Calculated properties

r2SCAN+SOC gives Cu2HgSnTeS3 (Cm) (remark: The undoped crystal's own electrons and holes change the coefficient by 10 μV/K or more up to 10¹⁹ per cm³ at 300 K, up to 10²⁰ at 600 K and up to 10²⁰ at 900 K, and the second set's often at heavier doping and lower temperature too. Those values, of which some even have their sign reversed, hang on the gap, and on giving electrons and holes the same relaxation time. r2SCAN usually makes a gap too narrow. HSE06 gives these bands a gap of 0.51 eV) an intrinsic carrier concentration at 300 K of 2.3e+18 per cm³, an intrinsic carrier concentration at 600 K of 1.1e+19 per cm³ and an intrinsic carrier concentration at 900 K of 3.3e+19 per cm³. r2SCAN+rVV10 gives tantalum trisulfide (P2_1/m) an E_form of -0.96 eV/atom. r2SCAN+SOC predicts that holes in the valence band of huntite-type yttrium gallium borate (R32) (remark: The holes are so heavy that they may hop rather than move in bands, which the calculation assumes) has a Seebeck coefficient at 600 K and a carrier concentration of 1e+18 cm⁻³ of 790 μV K⁻¹, a Seebeck coefficient at 600 K and a carrier concentration of 1e+19 cm⁻³ of 591 μV K⁻¹, a Seebeck coefficient at 600 K and a carrier concentration of 1e+20 cm⁻³ of 392 μV K⁻¹ and a Seebeck coefficient at 600 K and a carrier concentration of 1e+21 cm⁻³ of 189 μV K⁻¹. r2SCAN+SOC gives Sr3In4Pb (Cmcm) (remark: The undoped crystal's own electrons and holes change the coefficient by 10 μV/K or more up to 10²⁰ per cm³ at 300 K, up to 10²¹ at 600 K and up to 10²¹ at 900 K, and the second set's often at heavier doping and lower temperature too. Those values hang on the overlap, and on giving electrons and holes the same relaxation time. r2SCAN can close a real gap. HSE06 gives these bands no gap) an undoped electrical conductivity over relaxation time at 300 K of 58 ×10¹⁸ per Ω m s, an undoped electrical conductivity over relaxation time at 600 K of 61 ×10¹⁸ per Ω m s and an undoped electrical conductivity over relaxation time at 900 K of 65 ×10¹⁸ per Ω m s. r2SCAN meta-GGA gives Gd3AuO6 (P-1) an E_form of -2.90 eV/atom. r2SCAN meta-GGA predicts that LaAsO3 (P2_1/m) (remark: without LO-TO splitting) has a highest phonon wavenumber at q = 0 (without LO–TO splitting) of 741 cm-1. HSE06+SOC predicts that electron carriers in cubic barium fluoride (Fm-3m) has a maximum S²σ/τ at 300 K of 6.3 ×10¹⁰ W/(m K² s), a maximum S²σ/τ at 600 K of 22 ×10¹⁰ W/(m K² s) and a maximum S²σ/τ at 900 K of 42 ×10¹⁰ W/(m K² s). r2SCAN+rVV10 and HSE06 gives Fe(C3H6O)2(SCN)2 (P-1) an electronic part of the relative permittivity (εel) of 2.80, an ionic dielectric constant ε_ion of 1.11, a refractive index n of 1.67, a birefringence magnitude of 0.296, a sub-gap reflectivity R of 0.064 and an electronic part of the polarisability (αel) of 26.6 Å³ per formula unit.